hydroxylated monoclinic HfO2(-111), with 2.3 terminal OH and 2.3 bridging OH per nm², O atom (in C8H8O2Ru; bonded to C) of the adsorbed product of the step Ru(chd)(CO)3 → Ru(chd)(CO)2* + CO (chd = 1,3-cyclohexadiene), coverage 0.76 per nm²
functional: PBEsol ΔSCF on r²SCAN+rVV10 geometries
remark: not checked against measurements; the product may have lower forms
core-level O 1s binding-energy shift (relative to O bonded to C in gaseous Ru(chd)(CO)3): -1.10 eV

InGaZnO4 (amorphous), O atom (of a hydroxyl; neighbours Zn at 1.99 Å (which has 4 O), In at 2.18 Å (6 O), Zn at 2.31 Å (5 O); H at 0.978 Å; 0.98 Å from the defect) at interstitial H (charge +1; as a hydroxyl; nearest metals Zn at 2.3 Å, In at 2.5 Å, Zn at 2.6 Å, Ga at 2.6 Å and Zn at 2.8 Å)
functional: HSE06 ΔSCF on r²SCAN geometries
remark: a learned potential made the glass; without the cell's charged background, about 0.2 eV higher per unit of positive charge
XPS chemical shift ΔEb of the O 1s level relative to its mean in the defect-free film: 1.27 eV

alpha-quartz silica, Zr_Si-Li_i, charge +1, atom: O with 1 Si at 1.63 Å, 1 Li at 1.97 Å and 1 Zr at 1.99 Å, 2.0 Å from the defect
functional: r²SCAN ΔSCF
remark: such values missed their lab check
O 1s core-level shift relative to the perfect crystal: 0.39 eV
initial-state component of the oxygen 1s XPS chemical shift, referenced to the defect-free host: 0.99 eV
final-state term of the O 1s CLS (referenced to the defect-free bulk): -0.60 eV

monoclinic-phase (001) HfO2 on top of a-SiO2, O atom (bonded to 1 Si at 1.65 Å and 2 Hf at 2.11 to 2.37 Å; 1.6 Å from the defect's centre; 0.1 Å into the amorphous SiO2 from the interface) at an O vacancy with added 2 H (charge +2; 0.1 Å into the monoclinic HfO2 from the interface) in a stack
functional: PBEsol ΔSCF on HSE06 geometries
remark: atoms' shifts narrowly missed their lab check; one small model of the interface; includes this model's interface dipole
O 1s core-electron binding energy (CEBE) minus its mean inside the monoclinic HfO2 without the defect: 1.76 eV
O 1s binding energy shift due to initial-state effects, taking as reference the mean line inside the defect-free monoclinic HfO2 layer: 1.13 eV
final-state binding-energy shift ΔE_final of O 1s w.r.t. the interior average of pristine monoclinic-phase HfO2: 0.63 eV

amorphous Al2O3 on amorphous InGaZnO4, O atom (bonded to 3 Al at 1.77 to 1.97 Å; 4.0 Å into the amorphous Al2O3 from the interface) in a stack
functional: HSE06 ΔSCF
remark: atoms' shifts narrowly missed their lab check; one small model of the interface; the band offset between the layers probably has the wrong sign
O 1s XPS peak shift towards higher binding energy from the average position inside the amorphous InGaZnO4: 1.03 eV

(0001) face of ruthenium with 25% of its hcp hollows filled by oxygen in a 2×2 superstructure, O atom (in O2Ru; bonded to Ru, and to Ru of the surface) of reacted RuO4 (split into O2Ru (on Ru) and 2 × O (on Ru)), coverage = 0.99/nm2
functional: RPBE ΔSCF on r²SCAN+rVV10 geometries
remark: not checked against measurements; other products may be lower
O 1s binding energy plus the adsorbate-free surface's work function minus the 1s binding energy of O bonded to Ru in gaseous RuO4: -4.24 eV

SiO2 on diamond(111), O atom (bonded to 2 Si at 1.60 Å with an angle of 153°; 4.9 Å into the amorphous SiO2 from the interface) in a stack
functional: PBEsol ΔSCF on HSE06 geometries
remark: atoms' shifts narrowly missed their lab check; one small model of the interface
O 1s XPS peak shift towards higher binding energy from the average position inside the amorphous SiO2: -0.02 eV
O 1s binding-energy shift in the initial-state approximation, referenced to the mean line inside the amorphous SiO2 layer: -0.04 eV
total minus initial-state O 1s core-level shift (both relative to the mean line inside the amorphous SiO2): 0.02 eV